Calculated properties

Task: estimate the GGA-PBEsol result for L12 NbIr3 (uniaxially strained by +2% along [111]).
Answer: lowest ω_opt(Γ) (< 0 if imaginary) 127.6 1/cm

Q: What does HSE06 hybrid DFT give for NbRuRhCu (Pmmm) (in the unit cell of NbRuNiCu)?
A: The lowest ω_opt(Γ) (< 0 if imaginary) is 152.9 1/cm.

Task: estimate the HSE12s result for BaMgAg2V2O8 (P-3).
Answer: lowest ω_opt(Γ) (< 0 if imaginary) 44.64 1/cm

Q: What does GGA-PBEsol give for CsF2 (I4/mmm) (+3.6% shear strain between [110] and [001])?
A: The lowest ω_opt(Γ) (< 0 if imaginary) is 109.1 1/cm.

Task: estimate the PET-MAD-S 1.6 (machine-learned potential) result for hexagonal hafnium diboride (biaxially strained by +2.25% in the (10-10) plane).
Answer: lowest ω_opt(Γ) (< 0 if imaginary) 385.2 1/cm

Q: What does GGA-PBEsol give for Ta5Pt (Cmmm)?
A: The lowest ω_opt(Γ) (< 0 if imaginary) is 100.4 1/cm.

Task: estimate the r2SCAN+D3(BJ) result for MgGeP2O8 (C2/m) (uniaxially strained by +1% along [001]).
Answer: lowest ω_opt(Γ) (< 0 if imaginary) 159.2 1/cm, average high-frequency dielectric constant 2.910 and n_avg (long-wavelength limit, mean over directions) 1.706

Q: What does HSE06 hybrid DFT give for BaNb2O6 (C2/m) (-2.4% uniaxial strain along [001], other dimensions held)?
A: The lowest ω_opt(Γ) (< 0 if imaginary) is 82.94 1/cm.

Task: estimate the r2SCAN+D3(BJ) result for Na2BaSrBi2 (P-4m2).
Answer: lowest ω_opt(Γ) (< 0 if imaginary) 44.84 1/cm, average high-frequency dielectric constant 6.811 and n_avg (long-wavelength limit, mean over directions) 2.610

Q: What does PET-OMat-S (machine-learned potential) give for Cu2SiSe3 (Imm2) (at 2 GPa)?
A: The lowest ω_opt(Γ) (< 0 if imaginary) is 52.59 1/cm.

Task: estimate the GGA-PBEsol result for BaSiO3 (R-3m) (-3% uniaxial strain along [1-100]).
Answer: lowest ω_opt(Γ) (< 0 if imaginary) 106.8 1/cm, average high-frequency dielectric constant 3.991 and n_avg (long-wavelength limit, mean over directions) 1.998
Measurements on unstrained BaSiO3 (amorphous) find a refractive index of 1.646 (at 589 nm).

Task: estimate the HSE06 hybrid DFT result for Y2Ir2Cu (Immm) (uniaxially strained by -4.5% along [010], zero transverse strain).
Answer: lowest ω_opt(Γ) (< 0 if imaginary) 94.98 1/cm

Task: estimate the r2SCAN+D4 result for Bi2TeO6 (Ccce) (in the unit cell of Bi2SeO6).
Answer: lowest ω_opt(Γ) (< 0 if imaginary) -64.22 1/cm, average high-frequency dielectric constant 5.508 and n_avg (long-wavelength limit, mean over directions) 2.347

Q: What does r2SCAN+D3(BJ) give for Pt3Se4Te2 (P3m1) (uniaxially strained by -0.8% along [11-20])?
A: The lowest ω_opt(Γ) (< 0 if imaginary) is 29.78 1/cm.

Q: What does MACE-MPA-0 (machine-learned potential) give for beta-ZrSi (Cmcm) (+3% biaxial strain in the (010) plane, other dimensions held)?
A: The lowest ω_opt(Γ) (< 0 if imaginary) is 112.8 1/cm.

Task: estimate the PET-MAD-S 1.6+D3(BJ) (machine-learned potential) result for In2Ga6Se7S (P3m1).
Answer: lowest ω_opt(Γ) (< 0 if imaginary) 12.42 1/cm

Task: estimate the GAM result for V2Sn (I4/mmm) (biaxially strained by +1% in the (100) plane).
Answer: lowest ω_opt(Γ) (< 0 if imaginary) 192.2 1/cm

Q: What does vdW-DF2 give for Ca2InCuP2 (P-6m2) (remark: doubtful: it relaxed to a cell whose proportions differ from the given one's by over 8%)?
A: The lowest ω_opt(Γ) (< 0 if imaginary) is -135.6 1/cm.

Q: What does r2SCAN meta-GGA give for Ba2Ga2O5 (Imma)?
A: The lowest ω_opt(Γ) (< 0 if imaginary) is -194.6 1/cm.

Task: estimate the r2SCAN+D3(BJ)-ATM result for Zn2PBr (I-42d).
Answer: lowest ω_opt(Γ) (< 0 if imaginary) 45.87 1/cm, average high-frequency dielectric constant 5.854, n_avg (long-wavelength limit, mean over directions) 2.420 and double refraction (ne − no) 0.043

Q: What does r2SCAN meta-GGA give for cubic manganese hexafluorozirconate (biaxially strained by +1% in the (001) plane, cell otherwise fixed)?
A: The lowest ω_opt(Γ) (< 0 if imaginary) is 36.81 1/cm.

Q: What does GGA-PBEsol give for Ca2Cu2PAs (P-6m2) (-1.6% uniaxial strain along [1-100])?
A: The lowest ω_opt(Γ) (< 0 if imaginary) is 90.13 1/cm.

Task: estimate the PET-OMAD-S (machine-learned potential) result for Lu5C (R-3m).
Answer: lowest ω_opt(Γ) (< 0 if imaginary) 25.80 1/cm

Task: estimate the PET-MAD-S 1.6 (machine-learned potential) result for Na2AlI3 (Immm).
Answer: lowest ω_opt(Γ) (< 0 if imaginary) -38.13 1/cm